DFT results

Calculations on O vacancy with added Cl near the amorphous La$_{2}$O$_{3}$/amorphous SiO$_{2}$ interface (d$_{int}$ = 0.5 Å (in a-La$_{2}$O$_{3}$, from interface #1)) with HSE06 (remark: one site in one model; shallow levels aren't counted; includes a wider rearrangement of the stack; its depth differs with its charge) yield a stable charge with the Fermi level at the VBM of amorphous La2O3 of 1 e and a stable charge with the Fermi level at the CBM of amorphous La2O3 of -1 e.